According to r2SCAN, Y2PdAl6 (P-3m1) has a formation energy per atom of -0.6 eV atom⁻¹.
According to r2SCAN+rVV10, CsRb2Sb2Cl9 (P-3m1) has an electron effective mass in the ab plane of 0.94 m0 and an electron effective mass along c of 0.59 m0.
At the r2SCAN level, AgPd3Te (P21/m, #11) shows a Pd 4d partial density of states at the Fermi level per eV per Pd atom of 0.28, an Ag 4d partial density of states at the Fermi level per eV per Ag atom of 0.052, a Te 5s partial density of states at the Fermi level per eV per Te atom of 0.068 and a Te 5p partial density of states at the Fermi level per eV per Te atom of 0.41.
At the r2SCAN level, Ir2AgO6 (P-31m, #162) shows a highest spin moment in any atom-centred sphere of 0.53 Bohr magnetons.